{"formula": "3C-SiC (F-43m) with Be on 3.12% of the C sites (1.5×10²¹ cm⁻³)", "case": "periodic array of neutral dopants, at the undoped r2SCAN lattice, site symmetry -42m", "xc": "r²SCAN", "remark": "not checked against measurements; another form is close in energy, and other methods may prefer it", "mean NN distance dNN of Be [Å]": 2.035, "displacement of the Be atom from its ideal lattice site [Å]": 0.00, "net magnetisation per impurity atom [μ_B]": 2, "avg. NN bond length of the replaced host atom (undoped) [Å]": 1.887, "mean Δa/a0 (free cell) [%]": 0.467, "linear lattice dilation per unit dopant density [Å^3]": 3.09}